Calculated properties

MgBeZn4S6 (Cm), +1% axial strain in the [100] direction
functional: HSE06
calculated minimum vertical band gap: 3.823 eV
directionally averaged hole effective mass (harmonic mean): 0.602 m_0
ΔE vs. the undeformed cell: 0.506 meV per atom
longitudinal stress in uniaxial tension (+) or compression (−): 0.923 GPa

Ti3Nb2V2N7 (R3m), P = 5 GPa
functional: PBEsol
mean atomic volume: 9.3 Å^3/atom

C12H12Se4 (C2/m), at 4.5 GPa
functional: HSE06+D3
mean atomic volume: 9.8 Å^3/atom

TiSe2 (R-3m), +2.4% biaxial strain in the (0001) plane
functional: r2SCAN+rVV10
average Fermi velocity: 2.907 10⁵ m/s

Ta3VIr2 (Fmm2)
functional: HSE06
mean atomic volume: 16.6 Å^3/atom

CaMnSb2 (P4/nmm)
functional: PBEsol
enthalpy of formation: -0.46 eV atom⁻¹

Co5Pd2 (Immm), AFM, alternating (110) planes
functional: r2SCAN
mean density of states in a window of roughly ±0.4 eV centred on E_F: 0.970 states/eV per atom
largest atomic spin magnetic moment: 1.910 Bohr magnetons

In2Al4As5Sb (P3m1)
functional: PET-OMAD-S (machine-learned potential)
lowest optical phonon frequency at Γ (imaginary shown as negative): 29.87 cm⁻¹

Zn3Bi2 (P-3m1)
functional: HSE12s
mean density of states in a window of roughly ±0.2 eV centred on E_F: 0.281 states/eV per atom

PO2 (P21/c)
functional: rMGGAC
electron effective mass: 1.86 m_0

Ruddlesden-Popper Ba2ZrO4 (I4/mmm)
functional: HSE06
calculated VBM–CBM gap: 4.63 eV

InGa3PBi3 (Pmm2)
functional: HSE06
mean density of states in a window of roughly ±0.2 eV centred on E_F: 0.046 states/eV per atom

SnZnSSe (P6_3mc)
functional: HSE06
mean atomic volume: 28.4 Å^3/atom

Sn3S3Se2Te (P3m1), under biaxial strain of +0.8% in the (0001) plane
functional: r2SCAN+D3(BJ)
mean atomic volume: 25.8 Å^3/atom

Sn6GeSi5 (P3m1), under biaxial strain of +0.75% in the (11-20) plane
functional: r2SCAN
unit-cell parameter a: 4.256 Å
length of lattice vector c: 21.29 Å
ρ: 4.630 g/cm³
average nearest-neighbor distance: 2.550 Å
minimum first-shell coordination distance d_min of Si: 2.385 Å
longest Si–neighbour distance in the first coordination sphere: 2.630 Å

ZrIr2SiGe (I4mm), -4.5% axial strain in the [001] direction
functional: r2SCAN
mean density of states in a window of roughly ±0.4 eV centred on E_F: 0.359 states/eV per atom
ΔE vs. the undeformed cell: 31.32 meV per atom
longitudinal stress in uniaxial tension (+) or compression (−): -14.00 GPa